Computed values

Within r2SCAN shifted to the HSE06 gap, PbVO5SeF [No. 61] is found to have a refractive index in the long-wavelength limit of 2.07, an ε∞ of 4.29, a refractive index at 589 nm of 2.14, a Δn(λ → ∞) of 0.155, an optical anisotropy Δn (589 nm) of 0.181 and a νd of 21. Within DFT (r2SCAN), K3Zr(SO4)F5·H2O [P21/c] is found to have an EFG tensor eigenvalue Vzz for Zr of -7.00 ×10²¹ V/m², an EFG asymmetry (Zr) of 0.96, a Zr NQCC (absolute value) of 29.8 MHz, a highest-frequency Zr NQR line of 7.93 MHz, an EFG tensor eigenvalue Vzz for S of 2.79 ×10²¹ V/m² and an EFG asymmetry (S) of 0.85.